Calculated properties

We ran revPBE+D3(BJ) on a neutral missing P atom (site 2 of 3) in In5AlP6 in P-4m2 (supercell of 24 atoms) (remark: doubtful: the moment doesn't fit the electron count, so bands are partly filled on this k-mesh) and found that its net spin magnetisation per cell is 0.852 μB and its largest atomic spin magnetic moment is 0.041 μB. We ran PW91 on a neutral N interstitial in ScGaAlN3 in P3m1 (supercell of 36 atoms) and found that its net spin magnetisation per cell is 1 μB and its largest atomic spin magnetic moment is 0.577 μB. When a Sb dopant on a Zn site in AlGaZnO4 in Imma (1 of 4 replaced) is calculated with PBE0 (remark: doubtful), the net spin magnetisation per cell is 0.500 μB and the largest atomic spin magnetic moment is 0.056 μB. When a neutral missing Ga atom in a sheet of GaSe (supercell of 64 atoms) is calculated with GGA-PBE, the net spin magnetisation per cell is 1 μB and the largest atomic spin magnetic moment is 0.126 μB. When a Se dopant on a N site in willemite-II Si3N4 (1 of 16 replaced) is calculated with rSCAN (remark: doubtful), the net spin magnetisation per cell is 0.481 μB and the largest atomic spin magnetic moment is 0.023 μB. When S substituting for N (site 2 of 2) in BN in P-6m2 (1 in 18) is calculated with LDA, the net spin magnetisation per cell is 0.981 μB and the largest atomic spin magnetic moment is 0.059 μB. When a neutral Te-on-Mo antisite in MoSTe in P-3m1 (under +3% of biaxial strain in the (0001) plane (on the ordered crystal's own axes), 24-atom cell) is calculated with AM05 (remark: doubtful), the net spin magnetisation per cell is 0.240 μB and the largest atomic spin magnetic moment is 0.043 μB. When a neutral interstitial F atom in 2H graphite (C) (supercell of 48 atoms) is calculated with rev-vdW-DF2 (remark: doubtful: the moment doesn't fit the electron count, so bands are partly filled on this k-mesh), the net spin magnetisation per cell is 0.555 μB and the largest atomic spin magnetic moment is 0.055 μB. We ran GGA-PBEsol on Si substituting for B (site 2 of 8) in B12GeC2 in Cm (1 in 24) (remark: doubtful) and found that its net spin magnetisation per cell is 0.263 μB and its largest atomic spin magnetic moment is 0.020 μB. When Cu substituting for Mg (site 2 of 3) in Mg2ZnO3 in P-6m2 (25% Cu) is calculated with LDA, the net spin magnetisation per cell is 1 μB and the largest atomic spin magnetic moment is 0.596 μB. We ran GGA-PBE on a neutral missing Be atom (site 1 of 3) in MgBe3O4 in Cm (supercell of 32 atoms) (remark: doubtful) and found that its net spin magnetisation per cell is 2 μB. We ran r²SCAN on a Sb dopant on a Ge site in Cd2Zn2SiGeS8 in C2/m (1 of 4 replaced) (remark: doubtful: the moment doesn't fit the electron count, so bands are partly filled on this k-mesh) and found that its net spin magnetisation per cell is 0.750 μB and its largest atomic spin magnetic moment is 0.099 μB. We ran LDA on a neutral missing In atom (site 2 of 4) in ordered InSe0.75S0.25 in P3m1 (supercell of 32 atoms) (remark: doubtful: the moment doesn't fit the electron count, so bands are partly filled on this k-mesh) and found that its net spin magnetisation per cell is 0.556 μB and its largest atomic spin magnetic moment is 0.036 μB. When a Bi dopant on a Se site (next to 1 Mo and 2 W) in a sheet of WMoS2Se2 (1 of 12 replaced) is calculated with r²SCAN, the net spin magnetisation per cell is 1 μB and the largest atomic spin magnetic moment is 0.138 μB. When a neutral missing Na atom (site 1 of 3) in KNa5S6 in Amm2 (supercell of 36 atoms) is calculated with LDA (remark: doubtful), the net spin magnetisation per cell is 0.165 μB and the largest atomic spin magnetic moment is 0.015 μB. When a Te dopant on a Cl site in matlockite-type BaFCl in P4/nmm (1 of 8 replaced) is calculated with PBE+D3, the net spin magnetisation per cell is 1 μB and the largest atomic spin magnetic moment is 0.900 μB. When a Fe dopant on a Mn site (site 1 of 2) in Cs2Mn3S4 in Ibam (16.7% Fe doping) is calculated with optB88-vdW (remark: not the ground state; doubtful: the moment doesn't fit the electron count, so bands are partly filled on this k-mesh), the net spin magnetisation per cell is 28.53 μB and the largest atomic spin magnetic moment is 4.542 μB. We ran GGA-PBE on a neutral missing O atom in rutile TiO2 (supercell of 24 atoms) (remark: doubtful: the moment doesn't fit the electron count, so bands are partly filled on this k-mesh) and found that its net spin magnetisation per cell is 1.621 μB and its largest atomic spin magnetic moment is 0.278 μB. We ran rVV10 on a Se dopant on a Cl site in VOCl in Pmmn (25% Se doping, +1.5% biaxial strain in the (001) plane) and found that its net spin magnetisation per cell is 7 μB. We ran GGA-PBEsol on a neutral missing Al atom in LiAlS2 in P3m1 (supercell of 36 atoms) and found that its net spin magnetisation per cell is 1 μB and its largest atomic spin magnetic moment is 0.273 μB. When a Ge dopant on an Al site in YAlO3 in R32 (1 of 8 replaced) is calculated with GGA-PBEsol, the net spin magnetisation per cell is 1 μB and the largest atomic spin magnetic moment is 0.185 μB. We ran LDA on a C dopant on a N site in γ-Ge3N4 in Fd-3m (1 of 16 replaced) (remark: doubtful) and found that its net spin magnetisation per cell is 0.495 μB and its largest atomic spin magnetic moment is 0.106 μB. When an I dopant on a S site (next to 3 Mo) in W3MoS2Se6 in P3m1 (1 of 6 replaced) is calculated with GGA-PBE (remark: doubtful), the net spin magnetisation per cell is 0.313 μB and the largest atomic spin magnetic moment is 0.071 μB. When a Cs dopant on a Ba site in BaB6 in Pm-3m (1 of 4 replaced) is calculated with PBE+D3(BJ) (remark: doubtful), the net spin magnetisation per cell is 0.305 μB and the largest atomic spin magnetic moment is 0.006 μB. We ran GGA-PBEsol on a neutral missing Si atom (site 9 of 11) in GeSi11 in Cm (supercell of 36 atoms) (remark: doubtful) and found that its net spin magnetisation per cell is 0.323 μB and its largest atomic spin magnetic moment is 0.063 μB. When a neutral missing O atom (next to 1 Li and 3 Mn) in Li2Mn3NbO8 in C2/m (supercell of 28 atoms) is calculated with GGA-PBE (remark: doubtful: the moment doesn't fit the electron count, so bands are partly filled on this k-mesh), the net spin magnetisation per cell is 6.806 μB and the largest atomic spin magnetic moment is 4.066 μB. When a Pb dopant on an In site (site 1 of 2) in In2Ga2SSe3 in P3m1 (25% Pb doping) is calculated with PBEsol+D3 (remark: doubtful), the net spin magnetisation per cell is 0.211 μB and the largest atomic spin magnetic moment is 0.070 μB. When a neutral missing C atom (3-fold site) in ZrSiC2 in P63mc (supercell of 32 atoms) is calculated with WC (remark: doubtful: the moment doesn't fit the electron count, so bands are partly filled on this k-mesh), the net spin magnetisation per cell is 0.743 μB and the largest atomic spin magnetic moment is 0.122 μB. We ran GGA-PBEsol on a neutral missing Ga atom in CdGa2O4 spinel (supercell of 28 atoms) and found that its net spin magnetisation per cell is 2.999 μB and its largest atomic spin magnetic moment is 0.358 μB. When a neutral Hg vacancy in CdHgSe2 in P3m1 (36-atom cell) is calculated with GGA-PBE (remark: doubtful), the net spin magnetisation per cell is 0.128 μB and the largest atomic spin magnetic moment is 0.009 μB. We ran GGA-PBE on a neutral missing Ga atom in Cu2GaAlO4 in P2/m (supercell of 32 atoms) (remark: doubtful) and found that its net spin magnetisation per cell is 0.002 μB and its largest atomic spin magnetic moment is 0.176 μB. When a neutral missing In atom in delafossite CuInO2 (supercell of 28 atoms) is calculated with AM05, the net spin magnetisation per cell is 3 μB and the largest atomic spin magnetic moment is 0.258 μB.